{"formula": "tetragonal (P42/nmc) Hf0.25Zr0.75O2:Ba with Ba at a cation-site fraction of 3.12% and compensating V_O at an O-site fraction of 1.56%", "case": "zero external stress, random alloy modelled by one Zr24Hf7BaO63 SQS", "xc": "HSE06 hybrid DFT", "remark": "not checked against measurements; the tetragonal cell is distorted, and is tetragonal only on average", "mean optical permittivity": 4.60}